Computed values

We ran r2SCAN on a (101)-oriented WMn2B2C surface (Cmmm) and found that its work function is 4.56 eV.
We ran r2SCAN on Ba9TiTa8O27 (P4/mmm) and found that its volume is 13.6 Å³ per atom.
We ran r2SCAN on Ta3Mo12Co (Pm-3m) and found that its magnetic moment is 0.00 μB per atom.
We ran r2SCAN on BaInAlSi (Pmc21) and found that its volume is 27.4 Å³ per atom.
When Mn3Te4 (Cmmm) is calculated with r2SCAN, the largest atomic moment is 4.39 μB, the magnetisation is 0.81 T, the size of the spin polarisation at Fermi level is 100 % and the lead of parallel spins over the best other order is 30.9 meV per magnetic atom.
When FeHgSn2 (P-6m2) is calculated with r2SCAN, the magnetic moment is 0.00 μB per atom.
We ran r2SCAN on Co4GeSi (P3m1) and found that its magnetic moment is 0.75 μB per atom.
When InTi3N5 (Cm) is calculated with r2SCAN, the density is 4.77 g/cm³, the energy above competing phases is 143 meV/atom and the cohesive energy is 5.69 eV/atom.
We ran HSE06 on SrMgAsF (P4/nmm) and found that its volume is 20.9 Å³ per atom.
When Cu3In3Ga2P2S6 (Cm) is calculated with r2SCAN+rVV10, the volume is 20.7 Å³ per atom.
We ran r2SCAN+rVV10 on PtGaSbS6 (P2_1/m) (treated as non-magnetic) and found that its calculated band gap is 0.24 eV.
When CsRb3CaCr3Br6Cl6 (R-3) is calculated with r2SCAN+rVV10, the volume is 28.2 Å³ per atom.
When Fe6RhGaN2 (R-3m) is calculated with r2SCAN, the density is 7.92 g/cm³, the energy above competing phases is 154 meV/atom, the cohesive energy is 4.66 eV/atom and the states at Fermi level is 0.61 per eV per atom.
We ran r2SCAN on ErFeZn2 (C2) and found that its density is 8.81 g/cm³, its energy above competing phases is 95 meV/atom and its states at Fermi level is 0.40 per eV per atom.
We ran r2SCAN+rVV10 on PtHf2S5 (P1) and found that its volume is 21.2 Å³ per atom.
When NaFeS2 (I-42d) is calculated with HSE06 fit to orders, Monte Carlo (remark: classical, and 1300 K with the quantum factor), the Néel temperature by the fit to orders in HSE06 is 930 K.